Simulation summary

crystal	space group	system	lab value	functional	result
hexagonal BaCaNH	P6₃mc	uniaxially strained by +2.4% along [0001], zero transverse strain	-	DFT (PBEsol)	calculated band gap 1.79 eV
rock-salt SnTe	Fm-3m	-	formation enthalpy = -0.315 eV/atom (298 K)	DFT (r2SCAN)	formation energy -0.26 eV/atom
orthorhombic Sr₂Y₄Au₄ZnAgIn₆	Imm2	constrained to the Ca₂Y₄Au₄ZnAgIn₆ lattice	-	HISS	calculated band gap 0.00 eV
rhombohedral Sr₄Se₃	R3̄m	-	-	rev-vdW-DF2	density of states within about 0.2 eV of the Fermi level 0.254 states/eV per atom